Task: estimate the DFT-PBEsol result for Sn5SSe3Te [I4mm, No. 107] (+1% uniaxial strain along [001]).
Answer: total energy per atom referenced to zero strain 0.658 meV per atom and tension-positive uniaxial stress 0.782 GPa

Task: estimate the HISS result for Y3CuSe6 [P-1, No. 2] (+2% uniaxial strain along [001]).
Answer: total energy per atom referenced to zero strain 2.167 meV per atom and tension-positive uniaxial stress 1.361 GPa